Calculated properties

amorphous multicomponent oxide with In, Ga and Zn cations in a mole ratio of 1:4:1, O atom (neighbours Ga at 1.87 Å (which has 4 O), Ga at 1.92 Å (4 O), In at 2.19 Å (5 O); 2.87 Å from the defect) at an O vacancy (charge +1; the missing O was bonded to 3 Ga; nearest metals Ga at 1.8 Å, Ga at 2.1 Å, Ga at 3.0 Å, Zn at 3.1 Å and Ga at 3.5 Å) by r²SCAN (remark: a learned potential made the glass; this form is never the stable one in HSE06) => net s spin on the atom (in its PAW sphere) 0.007 electrons, net p spin on the atom (in its PAW sphere) 0.032 electrons
amorphous Si3N4 with 4.3 NH2 and 4.3 NH per nm², band of the scissor of NH2 bonded to Si (4 modes per cell) at the reacting site before the step N-H* + SiMe3(NMe2) → N-SiMe3* + HNMe2, 1.2 nm² cell by rev-vdW-DF2 (remark: such values missed their lab check in r2SCAN+rVV10; one small patch, and a learned potential made the glass) => harmonic wavenumber (intensity-weighted mean) 1506 cm-1